First-principles data

| formula | space group | method | lattice thermal conductivity at 300 K from the Slack model [W m-1 K-1] | measured |
|---|---|---|---|---|
| KAlSi3O8 | P-1 | Slack's formula on r2SCAN's elastic constants | 1.9 | thermal conductivity 2.47 W/(m K) (microcline) |
| spinel CdIn2O4 | Fd-3m | Slack's formula on r2SCAN's elastic constants | 2.44 | - |
| AgIn3P2Te2 | P-4m2 | Slack's formula on r2SCAN's elastic constants | 1.8 | - |
| Sc3CrO6 | R-3 | Slack's formula on r2SCAN's elastic constants | 8.51 | - |
| α-V2O5 | Pmmn | Slack's formula on r2SCAN+U's elastic constants | 3.3 | thermal conductivity 4.4 W/(m K) (298 K) |
| hafnium disulfide | Pnma, No. 62 | Slack's formula on r2SCAN's elastic constants | 1.3 | - |
| Ca2ScSbO6 | P21/c | Slack's formula on r2SCAN's elastic constants | 13.17 | - |
| InMg2AgS4 | Cm, No. 8 | Slack's formula on r2SCAN+rVV10's elastic constants | 1.1 | - |
| CoCaSi2O6 pyroxene | - | Slack's formula on r2SCAN+U's elastic constants | 6.98 | - |
| MnCaF6 | R-3, No. 148 | Slack's formula on r2SCAN+U's elastic constants | 4.4 | - |
| zircon-type scandium vanadate | I41/amd, No. 141 | Slack's formula on r2SCAN's elastic constants | 2.81 | - |
| Li5YS4 | C2/m | Slack's formula on r2SCAN+rVV10's elastic constants | 8.56 | - |